Computed values

Cr3Si-type Mo₃Al, Nb_{Al}, 1-in-8 replacement
functional: r²SCAN-L
energy of substitution: 1.60 eV

monoclinic Ba₃Sr₂CaO₆ (C2, #5)
functional: DFT-HSE06
Sr₅CaO₆–Ba₅CaO₆ mixing energy (C2/m endmembers as reference): 16.10 meV/atom

magnesium metagermanate ilmenite, In_{Mg}, 1-in-8 replacement
functional: rev-vdW-DF2
remark: doubtful: it includes the strain energy of another functional's geometry
energy of substitution: 4.67 eV

SrScAgSSe2 (Cmcm), (110) surface, 11.5 Å film
functional: DFT-HSE06
mean nearest-neighbour (NN) spacing: 2.607 Å
geometric slab thickness excluding atomic radii: 11.73 Å
minimum interatomic distance: 2.464 Å

rhombohedral Sn₃CuAg₂ (R-3c, #167)
functional: r²SCAN-L
DOS within ~0.4 eV of E_F: 0.378 states/eV per atom

monoclinic LaPd₂Sn₂ (C2/m, #12)
functional: DFT-r2SCAN
volume: 23.1 Å³ per atom

monoclinic As₉SeS₅ (Cm, #8)
functional: rev-vdW-DF2
remark: doubtful: a label or description may not fit the structure that was computed
As₃Se₂–As₃S₂ mixing energy (R-3m endmembers as reference): 0.271 meV/atom

(11-20) rhombohedral Ga₂NAs surface (R3m, #160), 3.6 Å thick
functional: DFT-PBEsol
conduction band minimum below the vacuum level: 3.45 eV

tetragonal UWN₄ (P4/mmm, #123)
functional: DFT-r2SCAN
unit cell dimension a: 3.596 Å
lattice parameter c: 5.064 Å
crystal density: 12.12 g/cm³
mean nearest-neighbour (NN) spacing: 2.174 Å
average distance between W and its 8 nearest neighbours: 2.162 Å

In2Ga2AsSb3 (P3m1), (11-20) surface, 4.4 Å film
functional: DFT-HSE06
remark: doubtful: it includes the strain energy of another functional's geometry
γ_surf: 0.30 J/m²

orthorhombic Cu₂CdSiSe₄ (Pmn2₁, #31), Nb_{Cd}, 1-in-4 replacement
functional: PET-OMat-S (machine-learned potential)
energy of substitution: 1.90 eV

trigonal ScCoZn (P31m, #157)
functional: DFT-PBEsol
DOS within ~0.4 eV of E_F: 0.756 states/eV per atom